Simulation summary

Within r2SCAN+U, CaNiSi$_2$O$_6$ clinopyroxene is found to have a frequency of the softest optical mode at the Brillouin-zone center of 112 1/cm.
Ba$_2$BiInS$_5$ (space group No. 36) was studied in r2SCAN+rVV10, where its frequency of the softest optical mode at the Brillouin-zone center equals 37 1/cm and its frequency of the highest optical mode at the Γ point (LO–TO splitting included) equals 347 1/cm.
RbCd$_2$Cl$_5$ (space group No. 63) was studied in r2SCAN+rVV10, where its frequency of the softest optical mode at the Brillouin-zone center equals 30 1/cm and its highest Γ-point phonon frequency without LO–TO splitting equals 265 1/cm.
monoclinic SrBiO$_3$ was studied in DFT-r2SCAN, where its frequency of the softest optical mode at the Brillouin-zone center equals 60 1/cm and its highest Γ-point phonon frequency without LO–TO splitting equals 558 1/cm.